First-principles data

We ran DFT-r2SCAN on Ra2ZnN2 [I4/mmm] and found that its Zn–N nearest-neighbor distance is 1.82 angstrom and its Ra–N nearest-neighbor distance is 2.72 angstrom.

We ran DFT-r2SCAN on ZrPdAg [P63/mmc, no. 194] and found that its Zr–Pd nearest-neighbor distance is 2.74 angstrom and its dNN(Ag–Ag) is 2.78 angstrom.

We ran DFT-r2SCAN on RhPt2Cu [P4/mmm, no. 123] and found that its Pt–Cu nearest-neighbor distance is 2.65 angstrom and its dNN(Rh–Rh) is 2.74 angstrom.

When ScCu4Ga [F-43m, no. 216] is calculated with DFT-r2SCAN, the dNN(Cu–Cu) is 2.43 angstrom, the Cu–Ga nearest-neighbor distance is 2.85 angstrom and the Sc–Cu nearest-neighbor distance is 2.85 angstrom.